Compound  Case  Functional  Remark  Result
clean silicon (001) surface with a 2×1 reconstruction  reaction SiH2Br2(g) → SiH2Br* + Br* (dissociative adsorption; the two halves go to the two atoms of one dimer) at whichever two nearby dimer atoms give the lowest path (bare Si and bare Si), cell cross-section 2.36 nm² parallel to the surface  rev-vdW-DF2//r2SCAN+rVV10  not checked against measurements  adsorption energy before reaction (negative if bound) -0.62 eV
otherwise clean GaN(11-20) surface  reaction H2(g) + C2H5* → H* + C2H6(g) (exchange with a surface group; the molecule's H atom bonds to the surface group's C atom, and the rest of the molecule stays on the surface) at a surface Ga atom, with an H-terminated N neighbour, 1.14 nm² supercell  ωB97M-V//r2SCAN+rVV10  not checked against measurements  adsorption energy before reaction (negative if bound) -0.20 eV; reaction energy (from the separated reactants to the separated products) 0.32 eV; reaction energy (from the separated reactants to the separated products, at the best site found) -0.28 eV; reaction energy (from the separated reactants to the adsorbed products, before desorption) -0.14 eV; desorption energy of the gaseous product 0.47 eV
bixbyite In2O3(111) ALD starting surface with 3.4 bridging hydroxyls (OH) per nm²  reaction O-H* + SiH3(NiPr2) → O-SiH3* + HNiPr2 (first ligand exchange), cell cross-section 1.78 nm² parallel to the surface  rev-vdW-DF2//r2SCAN+rVV10  not checked against measurements  adsorption energy before reaction (negative if bound) -0.70 eV; reaction energy (from the separated reactants to the separated products) 0.00 eV; reaction energy (from the separated reactants to the separated products, at the best site found) -0.82 eV; reaction energy (from the separated reactants to the adsorbed products, before desorption) -1.09 eV; desorption energy of the gaseous product 1.09 eV
α-cristobalite SiO2(101) at a hydroxyl coverage of 4.9 nm⁻² (one OH per silanol Si)  reaction O-SnMe3* + H2O → O-SnMe2(OH)* + CH4 (co-reactant's ligand exchange; following O-H* + SnMe4 → O-SnMe3* + CH4; the grafted Sn is bonded to one O of the surface), calculated in a cell of 1.63 square nanometers  HSE06-D3(BJ)//r2SCAN+rVV10 with a CCSD(T) cluster correction  not checked against measurements  adsorption energy before reaction (negative if bound) -0.71 eV; reaction energy (from the separated reactants to the separated products) -0.82 eV; reaction energy (from the separated reactants to the adsorbed products, before desorption) -0.93 eV; desorption energy of the gaseous product 0.11 eV
clean α-Al2O3(0001) surface  reaction BCl3 → BCl2* + Cl* (dissociative adsorption), cell cross-section 1.37 nm² parallel to the surface  HSE06-D3(BJ)//r2SCAN+rVV10  not checked against measurements  adsorption energy before reaction (negative if bound) -2.13 eV
ScF3(100) at its sixfold site  ligand transfer F* + BCl3 → Cl* + BFCl2, which hands Cl to a top Sc atom (originally bonded to 6 F), 1.62 nm² cell  ωB97M-V//r2SCAN+rVV10  not checked against measurements  adsorption energy before reaction (negative if bound) -1.29 eV; reaction energy (from the separated reactants to the separated products) -0.63 eV; reaction energy (from the separated reactants to the adsorbed products, before desorption) -2.01 eV; desorption energy of the gaseous product 1.39 eV
fluorine-terminated 4H-SiC(000-1) with one C-F bond per top-layer C atom  etch step (*Si)3CF + HF(g) → (*Si)2CHF + *SiF (HF breaking the C-Si back bond), computational cell spanning 0.98 nm² in the surface plane  r2SCAN+rVV10  not checked against measurements; on the hexagonally stacked one of this polytype's two terraces  adsorption energy before reaction (negative if bound) -0.11 eV
β-phase Si3N4(0001) with surface group densities of 6.0 nm⁻² (NH2) and 6.0 nm⁻² (NH)  reaction N-H* + CoCp(CO)2 → N-Co(CO)2* + CpH (first ligand exchange), cell cross-section 1.50 nm² parallel to the surface  RPBE//r2SCAN+rVV10  not checked against measurements  adsorption energy before reaction (negative if bound) 0.24 eV; reaction energy (from the separated reactants to the separated products) 1.62 eV; reaction energy (from the separated reactants to the separated products, at the best site found) 1.86 eV; reaction energy (from the separated reactants to the adsorbed products, before desorption) 2.26 eV; desorption energy of the gaseous product -0.64 eV